Computed values

Q: What does B3LYP-D4/C-PCM give for the first intermediate in the aqueous cleavage of the Si-Si bond of Si(OH)2-Si on an edge of a ten-atom cage cut from silicon and capped with H, as on a (100) face (a cluster model of silicon) by water (helped by H3PO4) (3 further explicit waters, etchant at 1 mol/L, associative path; at this point: adduct)?
A: The Si–Si(leaving group) distance is 2.453 Å.

Task: estimate the transition-state theory on r²SCAN+rVV10 result for a single Mn atom adsorbed on Al(110) (remark: this method missed its lab check on barriers; the adatom is metastable, as it's lower once it enters or rearranges the surface).
Answer: single-path hopping rate in the second most favourable direction at 25 °C 1e-08 s⁻¹, single-path hopping rate in the second most favourable direction at 100 °C 0.00014 s⁻¹, single-path hopping rate in the second most favourable direction at 250 °C 8.0 s⁻¹ and single-path hopping rate in the second most favourable direction at 400 °C 3400 s⁻¹

Q: What does DFT-r2SCAN give for a Ba dopant on a Hf site complexed with a F dopant on an O site in baddeleyite-type hafnium(IV) oxide (charge -3, on the O site with 3 Hf at 2.04 to 2.14 Å) (remark: such values missed their lab check)?
A: The O 1s initial-state CLS (binding-energy scale, perfect-crystal reference) of one atom at a distance of 2.5 Å from the defect centre is -1.02 eV, the O 1s initial-state CLS (binding-energy scale, perfect-crystal reference) of one atom at a distance of 2.7 Å from the defect centre is -0.88 eV, the initial-state O 1s core-level binding energy shift relative to pristine bulk for an atom 2.9 Å from the defect center (3rd highest value among 3 inequivalent site types at that distance) is -0.78 eV, the O 1s BE shift vs. defect-free bulk in the initial-state approximation (single atom 2.9 Å from the defect centre, 2nd highest in value of 3 environments at this distance) is -0.66 eV, the initial-state O 1s core-level binding-energy shift relative to the perfect crystal (single atom 2.9 Å from the defect center, highest value among 3 inequivalent sites at that distance) is -0.23 eV and the O 1s initial-state CLS (binding-energy scale, perfect-crystal reference) of one atom at a distance of 3.0 Å from the defect centre is -0.90 eV.

Q: What does DFT-r2SCAN give for an O vacancy with added H near the interface of HfO₂/SiO₂ on Si(001) (model 2) (2.6 Å into the amorphous SiO2 from interface 1, the upper (001) face of Si against SiO2) (remark: one site in one model; not checked against measurements)?
A: The H dissociation energy to an interstitial site 2.7 Å into a-SiO₂, EF at the Si VBM (positive if bound) is 0.13 eV, the H binding energy (positive if bound) relative to interstitial H 2.7 Å into amorphous SiO₂, Fermi level at mid-gap of Si is 0.49 eV and the Eb,H (positive if bound) w.r.t. interstitial H 2.7 Å into amorphous SiO₂ at EF = EC(Si) is 0.15 eV.

Q: What does PBEsol ΔSCF on r²SCAN+rVV10 geometries give for an F atom (in CF2; bonded to C; one of 2 alike) of reacted CF4 (split into CF2 (on N) and 2 × F (on Si)) on clean β-Si₃N₄(0001) slab (coverage 0.67 per nm²) (remark: not checked against measurements; the surface is metastable, as it has a lower form; other products may be lower)?
A: The F 1s BE shift (reference: F attached to C in CF₄ vapor) is -1.76 eV.

Task: estimate the LC-ωPBE-D3(BJ)/SMD//B3LYP-D4 result for the aqueous cleavage of the Si-Ge bond of Si(GeH3)(OH)F-GeH3 (a cluster model of SiGe) by water (3 further explicit waters, in pure water, associative path) (remark: this method missed its lab check).
Answer: ΔG of the product complex vs. separated reactants (25 °C) -82.4 kJ mol⁻¹

Task: estimate the DFT-HSE06 result for a Si atom (bonded to 1 H at 1.58 Å and 3 Si at 2.33 to 2.34 Å; bonded to the added H; 7.2 Å into the Si0.5Ge0.5 from the Si0.5Ge0.5/SiO2 interface at the channel's upper face) at interstitial H (charge +1; 8.1 Å into the Si0.5Ge0.5 from the Si0.5Ge0.5/SiO2 interface at the channel's lower face) in a stack of HfO2/SiO2 on Si0.5Ge0.5(001) strained to Si (remark: one small model of the interface; the alloy is an ordered stand-in; includes a wider rearrangement of the stack; atoms move off their sites).
Answer: ground-state Si partial charge from intrinsic atomic orbitals 0.20 e

Task: estimate the RPBE//rev-vdW-DF2 result for the H₂O₂* → 2 OH* step on the Ir(111) surface at an EtCp precoverage of 1.9 per nm² (1.61 nm² cell) (remark: the reactant is unbound in this method, so this means little).
Answer: intrinsic activation energy of the surface step, from the adsorbed reactant 0.06 eV